First-principles data

CdC4N2H4Cl2 (C2/m), Br substituting for Cl, 1 in 4 | evGW0@PBEsol | theoretical widest gap near the Fermi level 5.270 eV | theoretical gap between filled and empty levels 5.270 eV
Cd2ZnS2Te(100) surface (Imm2), 8.3 Å film | sX-LDA | ionization energy 6.10 eV
TaMn(110) surface (Pm-3m), 8.6 Å film | r2SCAN+rVV10 | net magnetic moment 0.49 μB/atom
TiIrGe(11-20) surface (P-6m2), 8.5 Å film | v2-sregTM | density of states within about 0.2 eV of the Fermi level 0.999 states/eV per atom
Y2GeAs(001) surface (Cmcm), 7.9 Å film | mBEEF | density of states within about 0.2 eV of the Fermi level 0.428 states/eV per atom
Cd5ZnTe6 (R3), Cl(Te) center (site 3 of 4), 1 in 12 | PBEsol+D3(BJ) (remark: doubtful: it includes the strain energy of another functional's geometry) | substitution energy 0.04 eV
Sc3CoGa3Sn2 (P-62m) | r²SCAN | volume 18.9 Å³/atom
AgGa2AsSe2 (I-4m2) | PBEsol (remark: without LO-TO splitting) | highest zone-center phonon frequency 265 cm-1
AgAl3 (P4/nmm), (101) surface, 11.3 Å film | HSE06 (remark: doubtful) | density of states within about 0.2 eV of the Fermi level 0.313 states/eV per atom
Pt3Sn4 (R-3m) | r²SCAN | lattice constant a 4.297 Å | lattice constant c 27.92 Å
HfTa4Nb5(101) surface (P4/mmm), 12.9 Å film | r²SCAN | density of states within about 0.2 eV of the Fermi level 1.164 states/eV per atom
MgGaNO(100) surface (Pca2_1), 14.0 Å film | r2SCAN+SOC (remark: doubtful: it includes the strain energy of another functional's geometry) | surface energy 1.68 J/m2
ordered PbS0.5Se0.25Te0.25 (R-3m), neutral Pb(Te) center, 32-atom cell | r²SCAN | mean outward shift of the defect site's first shell of neighbours 0.025 Å | largest shift of a host atom 0.088 Å
CdAt2 (R-3m), sheet, 2 layers | r2SCAN+D3(BJ) | electron affinity 3.89 eV
Mg2Cd6S3Se5 (Cm), Sb substituting for Mg (site 1 of 2), 1 in 4 | r²SCAN | lattice constant a 28.81 Å | lattice constant b 4.274 Å | lattice constant c 7.371 Å | mean distance from the doped site to its 4 nearest neighbours 2.846 Å | change in volume per atom 1.835 %
cotunnite (lead(II) chloride) (Pnma), Tl(Pb) center, 1 in 8 | LDA (remark: doubtful: the moment doesn't fit the electron count, so bands are partly filled on this k-mesh) | net spin moment of the cell 0.806 μB | largest spin moment on one atom 0.223 μB
SrNi2In2, (001) thin film, about 10 Å thick (on the ordered crystal's own axes), with Tl for the outermost In | BLYP | work function 3.73 eV
scandium oxybromide, neutral V(Br) center in a sheet, 24-atom cell, from the pure elements | LDA (remark: doubtful: it includes the strain energy of another functional's geometry) | formation energy 4.19 eV
ordered GaAs0.75Sb0.25 (Cm), Te(Sb) center (site 2 of 2), 1 in 6 | HSE06 | theoretical widest gap near the Fermi level 0.238 eV | theoretical gap between filled and empty levels 0.000 eV; vs measured: GaAs0.75Sb0.25 (alloy, F-43m): band gap = 1.08 eV (film, 300 K, photoemission)
ordered Hf0.8Zr0.2S1.6Te0.4 (P3m1) | HSE06+D3(BJ) | density of states within about 0.4 eV of the Fermi level 0.170 states/eV per atom
Pt5Pd (P2/m) | MACE-MPA-0 (machine-learned potential) | volume 15.8 Å³/atom
TaRuCu2 (I4/mmm), Mo substituting for Ru, 1 in 9 | HSE06 | density of states within about 0.4 eV of the Fermi level 0.344 states/eV per atom
CuGePS (R3m) | PBEsol (remark: without LO-TO splitting) | highest zone-center phonon frequency 397 cm-1
Zr2IrPtSi2 (Pmn21), neutral Zr-on-Ir antisite, 24-atom cell | r²SCAN | density of states within about 0.4 eV of the Fermi level 0.455 states/eV per atom
K2SrCr2O8 (R-3m), neutral V(O) center (2-fold site), 52-atom cell | HSE06 (remark: doubtful: the cell's symmetry or starting geometry may have kept it from a lower structure) | theoretical widest gap near the Fermi level 1.771 eV | theoretical gap between filled and empty levels 1.081 eV
ordered Ba0.375Ca0.125Sr0.5Cd (R3m) | SOGGA11 (remark: doubtful: it includes the strain energy of another functional's geometry) | energy of mixing from BaSrCd2 and CaSrCd2 in the R3m structure 5.005 meV/atom
ordered Ga0.625Al0.375As0.125Sb0.875 (Pmm2), neutral Ga(Al) center (site 2 of 3), 32-atom cell | MGGAC | theoretical widest gap near the Fermi level 1.223 eV | theoretical gap between filled and empty levels 1.223 eV
Fr2N2Br (C2/m) | r²SCAN | formation energy -0.90 eV/atom
Y2IrNi(010) surface (P2_1/m), 8.1 Å film | PBEsol | density of states within about 0.2 eV of the Fermi level 0.658 states/eV per atom
K2NaCrH6(110) surface (Fm-3m), 8.5 Å film | GAM | electron affinity 2.69 eV
SrVCoP2 (I-4m2) | PBEsol | lowest optical phonon at the zone centre (negative if imaginary) 115.3 cm⁻¹
BiSbSe3 (Pmn2_1) | PET-OMat-S+D3(BJ) (machine-learned potential) | formation energy -0.32 eV/atom